DFT (r2SCAN) run on magnesium indium sulfide Mg₃In₂S₆ (C2/m, #12), temperature: 300, grain: 20 finished: lattice thermal conductivity in its best direction at 300 K by the Boltzmann equation in r2SCAN = 2.17 W/(m K), mean lattice thermal conductivity with one isotope of each element at 300 K by the Boltzmann equation in r2SCAN = 1.80 W/(m K), share of the heat-carrying phonons' scattering that is by four-phonon collisions at 300 K by the Boltzmann equation in r2SCAN = 7.4 %, free path beyond which half of the heat is carried at 300 K by the Boltzmann equation in r2SCAN = 20.8 nm, lattice thermal conductivity along a at 300 K by the Boltzmann equation in r2SCAN = 1.71 W/(m K), lattice thermal conductivity along b at 300 K by the Boltzmann equation in r2SCAN = 1.49 W/(m K)
DFT (r2SCAN) run on antifluorite Na₂O finished: lattice thermal conductivity in its best direction at 300 K by the Boltzmann equation in r2SCAN = 9.96 W/(m K)
DFT (r2SCAN) run on stillwellite-type SrBPO₅ finished: lattice thermal conductivity in its best direction at 300 K by the Boltzmann equation in r2SCAN = 3.31 W/(m K)
DFT (r2SCAN) run on orthorhombic ZnGeN₂ finished: lattice thermal conductivity in its best direction at 300 K by the Boltzmann equation in r2SCAN = 66.16 W/(m K)
DFT (r2SCAN) run on PbGe4O9 (C2) finished: lattice thermal conductivity in its best direction at 300 K by the Boltzmann equation in r2SCAN = 4.89 W/(m K)
r²SCAN+rVV10 run on Ga₄CdAs₄S (Cm, #8), temperature: 300 finished: lattice thermal conductivity in its best direction at 300 K by the Boltzmann equation in r2SCAN = 15.20 W/(m K), mean lattice thermal conductivity with one isotope of each element at 300 K by the Boltzmann equation in r2SCAN = 12.56 W/(m K), share of the heat-carrying phonons' scattering that is by four-phonon collisions at 300 K by the Boltzmann equation in r2SCAN = 12.0 %, free path beyond which half of the heat is carried at 300 K by the Boltzmann equation in r2SCAN = 211.9 nm, lattice thermal conductivity along a at 300 K by the Boltzmann equation in r2SCAN = 11.14 W/(m K), lattice thermal conductivity along b at 300 K by the Boltzmann equation in r2SCAN = 15.20 W/(m K)
r²SCAN+rVV10 run on Ag2BeSiTe4 (I-4) finished: lattice thermal conductivity in its best direction at 300 K by the Boltzmann equation in r2SCAN = 1.59 W/(m K)
r²SCAN+rVV10 run on ordered GeSe₀.₅S₀.₅ (P2₁/m, #11) finished: lattice thermal conductivity in its best direction at 300 K by the Boltzmann equation in r2SCAN = 8.35 W/(m K)
r²SCAN+rVV10 run on tin sulfide Sn₃S₄ (C2/m, #12) finished: lattice thermal conductivity in its best direction at 300 K by the Boltzmann equation in r2SCAN = 2.20 W/(m K)
DFT (r2SCAN) run on cadmium hafnium nitride CdHfN₂ (P3m1, #156) finished: lattice thermal conductivity in its best direction at 300 K by the Boltzmann equation in r2SCAN = 8.39 W/(m K)
r²SCAN+rVV10 run on Hg2SnSe4 (I-4) finished: lattice thermal conductivity in its best direction at 300 K by the Boltzmann equation in r2SCAN = 1.08 W/(m K)
DFT (r2SCAN) run on indium aluminum phosphide In₂AlP₃ (I-4m2, #119) finished: lattice thermal conductivity in its best direction at 300 K by the Boltzmann equation in r2SCAN = 38.30 W/(m K)
DFT (r2SCAN) run on calcium lanthanum platinum oxide CaLa₂PtO₆ (P2₁/c, #14) finished: lattice thermal conductivity in its best direction at 300 K by the Boltzmann equation in r2SCAN = 3.53 W/(m K)
DFT (r2SCAN) run on HfSi₂O₆ (C2/c, #15) finished: lattice thermal conductivity in its best direction at 300 K by the Boltzmann equation in r2SCAN = 13.53 W/(m K)
DFT (r2SCAN) run on scandium indium sulfide Sc₃InS₆ (R3, #146) finished: lattice thermal conductivity in its best direction at 300 K by the Boltzmann equation in r2SCAN = 3.13 W/(m K), mean lattice thermal conductivity with one isotope of each element at 300 K by the Boltzmann equation in r2SCAN = 2.88 W/(m K), share of the heat-carrying phonons' scattering that is by four-phonon collisions at 300 K by the Boltzmann equation in r2SCAN = 6.4 %, free path beyond which half of the heat is carried at 300 K by the Boltzmann equation in r2SCAN = 47.6 nm, lattice thermal conductivity along a at 300 K by the Boltzmann equation in r2SCAN = 2.74 W/(m K), lattice thermal conductivity along b at 300 K by the Boltzmann equation in r2SCAN = 2.74 W/(m K)
DFT (r2SCAN) run on CdBe3Se4 (R3m) finished: lattice thermal conductivity in its best direction at 300 K by the Boltzmann equation in r2SCAN = 13.58 W/(m K), rise in the lattice thermal conductivity in r2SCAN at 300 K with one isotope of each element = 9.8 %
r²SCAN+rVV10 run on CdI2-type YbI₂, temperature: 300 finished: lattice thermal conductivity in its best direction at 300 K by the Boltzmann equation in r2SCAN = 2.51 W/(m K), mean lattice thermal conductivity with one isotope of each element at 300 K by the Boltzmann equation in r2SCAN = 1.88 W/(m K), share of the heat-carrying phonons' scattering that is by four-phonon collisions at 300 K by the Boltzmann equation in r2SCAN = 13.0 %, free path beyond which half of the heat is carried at 300 K by the Boltzmann equation in r2SCAN = 25.9 nm, lattice thermal conductivity along a at 300 K by the Boltzmann equation in r2SCAN = 2.51 W/(m K), lattice thermal conductivity along b at 300 K by the Boltzmann equation in r2SCAN = 2.51 W/(m K)
DFT (r2SCAN) run on Sc₂Se₂S (C2/m, #12) finished: lattice thermal conductivity in its best direction at 300 K by the Boltzmann equation in r2SCAN = 4.52 W/(m K), mean lattice thermal conductivity with one isotope of each element at 300 K by the Boltzmann equation in r2SCAN = 4.32 W/(m K), share of the heat-carrying phonons' scattering that is by four-phonon collisions at 300 K by the Boltzmann equation in r2SCAN = 4.7 %, free path beyond which half of the heat is carried at 300 K by the Boltzmann equation in r2SCAN = 32.5 nm, lattice thermal conductivity along a at 300 K by the Boltzmann equation in r2SCAN = 4.49 W/(m K), lattice thermal conductivity along b at 300 K by the Boltzmann equation in r2SCAN = 4.38 W/(m K)
r²SCAN+rVV10 run on ordered Mg₀.₇₅Zn₀.₂₅S (Pmn2₁, #31), temperature: 300 finished: lattice thermal conductivity in its best direction at 300 K by the Boltzmann equation in r2SCAN = 14.16 W/(m K), mean lattice thermal conductivity with one isotope of each element at 300 K by the Boltzmann equation in r2SCAN = 14.14 W/(m K), share of the heat-carrying phonons' scattering that is by four-phonon collisions at 300 K by the Boltzmann equation in r2SCAN = 9.6 %, free path beyond which half of the heat is carried at 300 K by the Boltzmann equation in r2SCAN = 90.1 nm, lattice thermal conductivity along a at 300 K by the Boltzmann equation in r2SCAN = 13.99 W/(m K), lattice thermal conductivity along b at 300 K by the Boltzmann equation in r2SCAN = 12.39 W/(m K)
DFT (r2SCAN) run on scandium tin telluride Sc₂SnTe₄ (C2/m, #12) finished: lattice thermal conductivity in its best direction at 300 K by the Boltzmann equation in r2SCAN = 1.40 W/(m K)
r²SCAN+rVV10 run on Ba2ZnSe3 (Pnma) finished: lattice thermal conductivity in its best direction at 300 K by the Boltzmann equation in r2SCAN = 2.15 W/(m K)
r²SCAN+rVV10 run on AlCdSbTe (R3m, #160) finished: lattice thermal conductivity in its best direction at 300 K by the Boltzmann equation in r2SCAN = 9.03 W/(m K)
DFT (r2SCAN) run on Ba4In2Te2Se5 (P4/mbm) finished: lattice thermal conductivity in its best direction at 300 K by the Boltzmann equation in r2SCAN = 0.84 W/(m K)
DFT (r2SCAN) run on copper magnesium aluminum sulfide CuMg₂AlS₄ (I-42m, #121) finished: lattice thermal conductivity in its best direction at 300 K by the Boltzmann equation in r2SCAN = 6.19 W/(m K)